We ran r2SCAN on Mg incorporated on the Si sublattice (MgSi) in zinc-blende GeSi (modeled as ordered, charge state q = -2) and found that its separation between the magnesium atom and each of its 4 nearest germanium atoms is 2.50 Å and its k_stretch(Mg–Ge) for the 4 nearest Ge atoms is 6.2 eV/Å².
When an In atom (bonded to 5 O at 2.04 to 2.20 Å) in amorphous In-Ga-Zn oxide (In:Ga:Zn = 4:2:3) (defect-free, quenched sample 3) is calculated with r²SCAN with semicore states (remark: such values missed their lab check, which had only other elements; a learned potential made the glass), the ¹¹⁵In quadrupolar coupling constant C_Q is -226 MHz.
We ran PBEsol on the band of the rock of SiH3 bonded to O (mixed with the bend of OH bonded to two Al; the higher in wavenumber of 2 such; one mode per cell) at the reacting site after the step O-H* + SiH3(NSi2H6) → O-SiH3* + disilazane on hydroxylated α-Al2O3(0001), with 15.3 bridging OH per nm² (1.4 nm² cell) (remark: not checked against measurements; the product may have lower forms; rough, from few k-points) and found that its infrared band strength per cell, summed over the two in-plane axes is 370 km/mol.
When the conversion of S(O)₂(OH)(OOH) and Si(OH)(SiH₃)₃ to H₂SO₄ and Si(OH)(SiH₃)₂(OSiH₃) in an aqueous medium (1 mol dm⁻³ in pure water, undissociated forms, no explicit solvent) is calculated with ωB97M-V/C-PCM//B3LYP-D4 (remark: checked against only a few measurements), the ΔG_rxn at 25 °C is -540.7 kJ/mol.
We ran PBEsol on the band of the Mo-Cl stretch of Cl bonded to Mo (mixed with the skeletal bend at Mo bonded to Cl and three O; one mode per cell) at the reacting site after the step O-H* + MoO2Cl2 → O-MoO2Cl* + HCl on hydroxylated bixbyite In2O3(111), with 3.4 bridging OH per nm² (1.8 nm² cell) (remark: the product may have lower forms) and found that its ⟨d⟩ of the stretching bonds is 2.258 Å.
We ran optB88-vdW//rev-vdW-DF2 on the elementary step *SiCl₃N(C(CH₃)(NCH(CH₃)₂))(CH(CH₃)₂) → *iPr-amd + *SiCl₃ on NiSi(111) (Ni/Si-terminated) (iPr-amd: N,N'-diisopropylacetamidinate) (remark: the same calculation in rev-vdW-DF2 missed its lab check; a lower, chelated state may have been missed; only an estimate, as no saddle converged) and found that its barrier height from the adsorbed reactant to the transition state is 1.17 eV.
When the etch step (*N)2(*NH)Sn(NH2) + HF(g) + H2O(g) → (*N)2(*NH)SnF + H2O(g) + NH3(g) (HF replacing NH2, with H2O as the proton's relay; Sn in place of the reacting Si atom) on β-Si3N4(0001) with 6.0 NH2 and 6.0 NH per nm² (1.50 nm² cell) is calculated with transition-state theory on HSE06-D3(BJ)//r²SCAN+rVV10 with a CCSD(T) cluster correction (remark: r2SCAN+rVV10 missed its lab check on barriers; the products lie above the transition state), the log10 of the rate constant of crossing the barrier in s⁻¹ (from an intermediate, 25 °C) is 5.8, the log10 of the rate constant of crossing the barrier in s⁻¹ (from an intermediate, 250 °C) is 8.8 and the log10 of the rate constant of crossing the barrier in s⁻¹ (from an intermediate, 600 °C) is 10.3.
When Fe incorporated on the Zr sublattice (FeZr) in monoclinic zirconia (space group #14) (ground-state structure at each charge state q) is calculated with HSE06 (remark: the supercell may bias an open shell's anisotropy; not checked against measurements), the change in defect formation energy at -1.5% volumetric strain under hydrostatic deformation, charge state -2, Fermi level at the VBM is 53 meV, the change in defect formation energy at +1.5% volumetric strain under hydrostatic deformation, charge state -2, Fermi level at the VBM is -25 meV, the formation energy at -2% (001) biaxial strain relative to the unstrained crystal, charge state -2, Fermi level at the valence band maximum is 239 meV, the formation energy at +2% (001) biaxial strain relative to the unstrained crystal, charge state -2, Fermi level at the valence band maximum is -177 meV, the change in defect formation energy at -1% strain under uniaxial stress along [100], charge state -2, Fermi level at the VBM is 84 meV and the change in defect formation energy at +1% strain under uniaxial stress along [100], charge state -2, Fermi level at the VBM is -83 meV.